At the PBEsol level, ordered Sn0.25Si0.75 (P3m1) shows a second-order elastic constant C44 of 35.41 GPa, a Hill-averaged Poisson ratio of 0.264, a v_L (polycrystal) of 5.950 km s⁻¹, a polycrystalline shear wave velocity of 3.369 km s⁻¹ and a Debye temperature from elastic constants of 390.9 K.

According to MACE-MPA-0 (machine-learned potential), InScZnO4 (R3m) has a second-order elastic constant C44 of 48.35 GPa, a Hill-averaged Poisson ratio of 0.335, a v_L (polycrystal) of 6.202 km s⁻¹, a polycrystalline shear wave velocity of 3.092 km s⁻¹ and a Debye temperature from elastic constants of 438.2 K.

According to MACE-MPA-0 (machine-learned potential), TiMoN2 (P-6m2) has a second-order elastic constant C44 of 86.10 GPa and a Hill-averaged Poisson ratio of 0.321.

According to PET-MAD-S 1.6 (machine-learned potential), ordered Hf0.75Ti0.25C (P4/mmm) has a second-order elastic constant C44 of 161.4 GPa.

At the SevenNet-0+D3(BJ) (machine-learned potential) level, InGa5P5As (P3m1) shows a second-order elastic constant C44 of 22.09 GPa.

At the PBEsol level, Mg4AsBr3Cl2 (P-62m) shows a second-order elastic constant C44 of 15.79 GPa, a maximum zone-centre phonon frequency ω_max of the modelled cell of 305.6 cm^-1, a formation energy referenced to the P-62m phases of Mg4AsCl5 and Mg4AsBr5 of -5.221 meV/atom, a Hill-averaged Poisson ratio of 0.349, a v_L (polycrystal) of 3.913 km s⁻¹ and a polycrystalline shear wave velocity of 1.887 km s⁻¹.

At the SevenNet-0 (machine-learned potential) level, Zr4AlPb (P-6m2) shows a second-order elastic constant C44 of 12.40 GPa, a Hill-averaged Poisson ratio of 0.415, a v_L (polycrystal) of 3.895 km s⁻¹, a polycrystalline shear wave velocity of 1.482 km s⁻¹ and a Debye temperature from elastic constants of 178.2 K.

At the PET-MAD-S 1.6 (machine-learned potential) level, Ag3Br2I (I4/mmm) shows a second-order elastic constant C44 of 3.41 GPa.

At the PET-OMat-S (machine-learned potential) level, PbSn4SeTe4 (I4/mmm) shows a second-order elastic constant C44 of 9.33 GPa and a Hill-averaged Poisson ratio of 0.288.

At the EAM (force field) level, Fe2Co3Ni3 (P-4m2) shows a second-order elastic constant C44 of 107.3 GPa.

At the MACE-MPA-0+D3(BJ) (machine-learned potential) level, ordered Hf0.25Zr0.75PI (P3m1) shows a second-order elastic constant C44 of 5.16 GPa, a maximum zone-centre phonon frequency ω_max of the modelled cell of 299.7 cm^-1, a formation energy referenced to the P3m1 phases of ZrPI and HfPI of -4.199 meV/atom and a Hill-averaged Poisson ratio of 0.249.

At the MACE-MPA-0 (machine-learned potential) level, ordered ScGa0.5Al0.5O3 (R3) shows a second-order elastic constant C44 of 83.15 GPa, a maximum zone-centre phonon frequency ω_max of the modelled cell of 654.9 cm^-1, a formation energy referenced to the R3 phases of Ga3AlO6 and Sc3AlO6 of 6.412 meV/atom, a Hill-averaged Poisson ratio of 0.286, a v_L (polycrystal) of 8.075 km s⁻¹ and a polycrystalline shear wave velocity of 4.423 km s⁻¹.

According to PET-OMat-S+D3(BJ) (machine-learned potential), ScAlP2 (P3m1) has a second-order elastic constant C44 of 5.87 GPa and a Hill-averaged Poisson ratio of 0.419.

At the PET-OMat-S (machine-learned potential) level, CdSnP2 (P3m1) shows a second-order elastic constant C44 of 21.34 GPa, a Hill-averaged Poisson ratio of 0.312, a v_L (polycrystal) of 4.176 km s⁻¹, a polycrystalline shear wave velocity of 2.185 km s⁻¹ and a Debye temperature from elastic constants of 243.8 K. Experimentally, CdSnP2 (chalcopyrite, I-42d) has a Debye temperature of 264 K.

According to MEAM (force field), PdNi (P-3m1) has a second-order elastic constant C44 of 48.90 GPa.

According to SevenNet-l3i5 (machine-learned potential), TiCr3Fe4S8 (P-3m1) (remark: not the ground state; doubtful: it relaxed to a cell whose proportions differ from the given one's by over 8%) has a second-order elastic constant C44 of 101.1 GPa, a maximum zone-centre phonon frequency ω_max of the modelled cell of 419.5 cm^-1 and a formation energy referenced to the P-3m1 phases of TiFeS2 and CrFeS2 of 5.369 meV/atom.